Simulation summary

We ran r2SCAN+rVV10 on TlBi3Te2I6 (space group Pc, no. 7) and found that its G is 7 GPa and its Young's modulus of elasticity is 19 GPa.
When ScTa2S6 (space group P-31m) is calculated with r2SCAN+rVV10, the formation enthalpy is -1.3 eV/atom.